First-principles data

r2SCAN meta-GGA gives rhombohedral ScSe (scandium monoselenide) (R3m) an enthalpy of formation of -1.8 eV atom⁻¹. r2SCAN meta-GGA predicts that tetragonal ThRu4Ge2 (P42/mnm) has an enthalpy of formation of -0.4 eV atom⁻¹. r2SCAN meta-GGA gives orthorhombic TaO(PO4) (tantalum oxyphosphate) (Pnma) an enthalpy of formation of -2.8 eV atom⁻¹. r²SCAN+U+rVV10 predicts that monoclinic VSbO5 (P21) has an enthalpy of formation of -1.9 eV atom⁻¹. r²SCAN+rVV10 predicts that tetragonal Li2BaSnS4 (I-42m) has an enthalpy of formation of -1.5 eV atom⁻¹. r2SCAN meta-GGA predicts that Fe2Co2GaBi (P-6) has an enthalpy of formation of 0.1 eV atom⁻¹. r2SCAN meta-GGA predicts that triclinic LiMg15Al2Te18 (P-1) has an enthalpy of formation of -1.0 eV atom⁻¹. r²SCAN+rVV10 predicts that monoclinic AgTa3V2O13 (C2) has an enthalpy of formation of -2.6 eV atom⁻¹. r²SCAN+rVV10 gives cubic SrMg3ZnTe5 (P213) an enthalpy of formation of -1.1 eV atom⁻¹. r2SCAN meta-GGA predicts that Ti7WC8 (P4332) has an enthalpy of formation of -0.9 eV atom⁻¹. r2SCAN meta-GGA predicts that orthorhombic AlB4C6N2 (Amm2) has an enthalpy of formation of -0.3 eV atom⁻¹. r2SCAN meta-GGA gives Hf9Ta7N24 (R3) an enthalpy of formation of -1.6 eV atom⁻¹. r2SCAN meta-GGA predicts that NiCuBe2 (Fm-3m) has an enthalpy of formation of -0.3 eV atom⁻¹. r2SCAN meta-GGA predicts that monoclinic ScAlB2O6 (C2/c) has an enthalpy of formation of -3.1 eV atom⁻¹. r²SCAN+rVV10 predicts that trigonal Mo2Re3O2N8H5 (P3m1) has an enthalpy of formation of -0.6 eV atom⁻¹. r2SCAN meta-GGA gives rhombohedral NaLa2Pt3As3 (R-3c) an enthalpy of formation of -1.2 eV atom⁻¹.